DFT results

| compound | space group | functional | formation energy [eV atom⁻¹] |
|---|---|---|---|
| Rb2LiSbCl6 | Fm-3m | r2SCAN+rVV10 | -1.80 |
| MoUC2 | Pnma, orthorhombic | r2SCAN | -0.38 |
| Zr2Se2S | C2/m, monoclinic | r2SCAN+rVV10 | -1.69 |
| Zr16CuPb15O48 | P1, triclinic | r2SCAN | -2.69 |
| Zr3CBi | Cmcm, orthorhombic | r2SCAN | -0.71 |
| Sc2Ba3F12 | P4/mbm, tetragonal | r2SCAN | -4.28 |
| PtGeSe | Pca2_1, orthorhombic | r2SCAN+rVV10 | -0.62 |
| Ni3Te2 | P2_1/m, monoclinic | r2SCAN | -0.15 |
| Bi25O38 | P1, triclinic | r2SCAN+rVV10 | -1.30 |
| GaZr3C2 | P6_3/mmc, hexagonal | PBEsol | -0.86 |
| SnLa3O6 | R-3, rhombohedral | r2SCAN | -3.13 |
| GeSiTe3 | P-31m, trigonal | r2SCAN+rVV10 | -0.06 |
| Mg2AsN3 | Cmc2_1, orthorhombic | r2SCAN | -0.66 |
| Y3Ni2Ge3 | Cmcm | r2SCAN | -0.88 |
| Na2TiBr6 | R-3 | HSE06+D3 | -1.47 |
| Tc2HfSb | Fm-3m, cubic | r2SCAN+rVV10 | -0.38 |
| Hg2Cd2ZnTe5 | C2 | r2SCAN+rVV10 | -0.37 |
| Bi16GaAu12La11 | P-4, tetragonal | PBEsol | -0.76 |
| Ga2Sr3O6 | I4/mmm, tetragonal | PBE0 | -2.49 |
| In4Zn7CdAg4Te16 | I-4, tetragonal | HSEsol | -0.47 |
| CdK2Te2 | Ibam, orthorhombic | r2SCAN+rVV10 | -1.03 |
| HfP2O7 | P2_1/c, monoclinic | r2SCAN | -2.89 |
| SrHfB2O6 | R-3, rhombohedral | r2SCAN+rVV10 | -3.24 |
| Ca2AuGa5 | Cmcm | r2SCAN | -0.55 |